We ran PET-MAD, harmonic, on a structure that the potential relaxed and DFT didn't on tetragonal Sr₄O₃ (space group P4/nmm, No. 129) and found that its wavenumber of the lowest-lying q = 0 optical phonon computed with an ML potential (negative for an unstable mode) is 14 1/cm, its ML-potential frequency of the top Gamma-point phonon excluding the LO shift is 439 1/cm, its lowest cell-doubling zone-boundary phonon frequency (MLIP, imaginary modes shown as negative) is 4 1/cm, its MLIP minimum phonon frequency ω_min (negative if imaginary, otherwise 0) is 0 1/cm, its highest phonon wavenumber calculated with a machine-learning force field is 439 1/cm and its average phonon frequency from a machine-learning interatomic potential is 197 1/cm.
When tetragonal Pb₅Ti₆SnO₁₈ (space group P4mm, No. 99) (element: Sn) is calculated with a learned potential, harmonic, on a structure that the potential relaxed and DFT didn't, the wavenumber of the lowest-lying q = 0 optical phonon computed with an ML potential (negative for an unstable mode) is -21 1/cm, the ML-potential frequency of the top Gamma-point phonon excluding the LO shift is 898 1/cm, the lowest cell-doubling zone-boundary phonon frequency (MLIP, imaginary modes shown as negative) is -21 1/cm, the MLIP minimum phonon frequency ω_min (negative if imaginary, otherwise 0) is -21 1/cm and the highest phonon wavenumber calculated with a machine-learning force field is 931 1/cm.
We ran PET-MAD, harmonic, on a structure that the potential relaxed and DFT didn't on tetragonal Sr₄SiSe₂ (space group I4̄2d, No. 122) and found that its wavenumber of the lowest-lying q = 0 optical phonon computed with an ML potential (negative for an unstable mode) is 48 1/cm, its ML-potential frequency of the top Gamma-point phonon excluding the LO shift is 251 1/cm, its lowest cell-doubling zone-boundary phonon frequency (MLIP, imaginary modes shown as negative) is 41 1/cm, its MLIP minimum phonon frequency ω_min (negative if imaginary, otherwise 0) is 0 1/cm, its highest phonon wavenumber calculated with a machine-learning force field is 265 1/cm and its average phonon frequency from a machine-learning interatomic potential is 118 1/cm.
We ran PET-MAD, harmonic, on a structure that the potential relaxed and DFT didn't on tetragonal ZnNbF₆ (space group I4/m, No. 87) and found that its wavenumber of the lowest-lying q = 0 optical phonon computed with an ML potential (negative for an unstable mode) is 23 1/cm, its ML-potential frequency of the top Gamma-point phonon excluding the LO shift is 596 1/cm, its lowest cell-doubling zone-boundary phonon frequency (MLIP, imaginary modes shown as negative) is -26 1/cm, its MLIP minimum phonon frequency ω_min (negative if imaginary, otherwise 0) is -26 1/cm and its highest phonon wavenumber calculated with a machine-learning force field is 596 1/cm.
When monoclinic Sc₃WN₅ (space group P2₁/m, No. 11) is calculated with PET-MAD, harmonic, on a structure that the potential relaxed and DFT didn't, the wavenumber of the lowest-lying q = 0 optical phonon computed with an ML potential (negative for an unstable mode) is 83 1/cm, the ML-potential frequency of the top Gamma-point phonon excluding the LO shift is 928 1/cm, the lowest cell-doubling zone-boundary phonon frequency (MLIP, imaginary modes shown as negative) is 47 1/cm, the MLIP minimum phonon frequency ω_min (negative if imaginary, otherwise 0) is 0 1/cm, the highest phonon wavenumber calculated with a machine-learning force field is 928 1/cm and the average phonon frequency from a machine-learning interatomic potential is 393 1/cm.
We ran PET-MAD, harmonic, on a structure that the potential relaxed and DFT didn't on hexagonal Ta₂O₂N (space group P6₃/m, No. 176) and found that its wavenumber of the lowest-lying q = 0 optical phonon computed with an ML potential (negative for an unstable mode) is 24 1/cm, its ML-potential frequency of the top Gamma-point phonon excluding the LO shift is 958 1/cm, its lowest cell-doubling zone-boundary phonon frequency (MLIP, imaginary modes shown as negative) is 15 1/cm, its MLIP minimum phonon frequency ω_min (negative if imaginary, otherwise 0) is 0 1/cm, its highest phonon wavenumber calculated with a machine-learning force field is 958 1/cm and its average phonon frequency from a machine-learning interatomic potential is 373 1/cm.
When orthorhombic Zr₅Al₃C₂ (space group Cmcm, No. 63) is calculated with PET-MAD, harmonic, on a structure that the potential relaxed and DFT didn't, the wavenumber of the lowest-lying q = 0 optical phonon computed with an ML potential (negative for an unstable mode) is 46 1/cm, the ML-potential frequency of the top Gamma-point phonon excluding the LO shift is 563 1/cm, the lowest cell-doubling zone-boundary phonon frequency (MLIP, imaginary modes shown as negative) is -22 1/cm, the MLIP minimum phonon frequency ω_min (negative if imaginary, otherwise 0) is -22 1/cm and the highest phonon wavenumber calculated with a machine-learning force field is 617 1/cm.
We ran PET-MAD, harmonic, on a structure that the potential relaxed and DFT didn't on LaNbSn2 (space group Cmcm) and found that its wavenumber of the lowest-lying q = 0 optical phonon computed with an ML potential (negative for an unstable mode) is 27 1/cm, its ML-potential frequency of the top Gamma-point phonon excluding the LO shift is 218 1/cm, its lowest cell-doubling zone-boundary phonon frequency (MLIP, imaginary modes shown as negative) is 11 1/cm, its MLIP minimum phonon frequency ω_min (negative if imaginary, otherwise 0) is 0 1/cm, its highest phonon wavenumber calculated with a machine-learning force field is 233 1/cm and its average phonon frequency from a machine-learning interatomic potential is 108 1/cm.
When monoclinic Ba₂La₂NiAs₄ (space group P2₁/c, No. 14) is calculated with PET-MAD, harmonic, on a structure that the potential relaxed and DFT didn't, the wavenumber of the lowest-lying q = 0 optical phonon computed with an ML potential (negative for an unstable mode) is 22 1/cm, the ML-potential frequency of the top Gamma-point phonon excluding the LO shift is 262 1/cm, the lowest cell-doubling zone-boundary phonon frequency (MLIP, imaginary modes shown as negative) is 9 1/cm, the MLIP minimum phonon frequency ω_min (negative if imaginary, otherwise 0) is 0 1/cm, the highest phonon wavenumber calculated with a machine-learning force field is 262 1/cm and the average phonon frequency from a machine-learning interatomic potential is 113 1/cm.
We ran PET-OMat, harmonic, on a structure that the potential relaxed and DFT didn't on orthorhombic GeTaS₄ (space group Amm2, No. 38) and found that its wavenumber of the lowest-lying q = 0 optical phonon computed with an ML potential (negative for an unstable mode) is -9 1/cm, its ML-potential frequency of the top Gamma-point phonon excluding the LO shift is 434 1/cm, its lowest cell-doubling zone-boundary phonon frequency (MLIP, imaginary modes shown as negative) is -12 1/cm and its highest phonon wavenumber calculated with a machine-learning force field is 434 1/cm.
When NbCr4C3 (space group R-3m) is calculated with a learned potential, harmonic, on a structure that the potential relaxed and DFT didn't, the wavenumber of the lowest-lying q = 0 optical phonon computed with an ML potential (negative for an unstable mode) is 71 1/cm, the ML-potential frequency of the top Gamma-point phonon excluding the LO shift is 671 1/cm, the lowest cell-doubling zone-boundary phonon frequency (MLIP, imaginary modes shown as negative) is 44 1/cm, the MLIP minimum phonon frequency ω_min (negative if imaginary, otherwise 0) is 0 1/cm, the highest phonon wavenumber calculated with a machine-learning force field is 713 1/cm and the average phonon frequency from a machine-learning interatomic potential is 386 1/cm.
When monoclinic Ni₃MoO₆ (space group P2₁/c, No. 14) is calculated with PET-OMat, harmonic, on a structure that the potential relaxed and DFT didn't, the wavenumber of the lowest-lying q = 0 optical phonon computed with an ML potential (negative for an unstable mode) is 73 1/cm, the ML-potential frequency of the top Gamma-point phonon excluding the LO shift is 843 1/cm, the lowest cell-doubling zone-boundary phonon frequency (MLIP, imaginary modes shown as negative) is 46 1/cm, the MLIP minimum phonon frequency ω_min (negative if imaginary, otherwise 0) is 0 1/cm, the highest phonon wavenumber calculated with a machine-learning force field is 843 1/cm and the average phonon frequency from a machine-learning interatomic potential is 348 1/cm.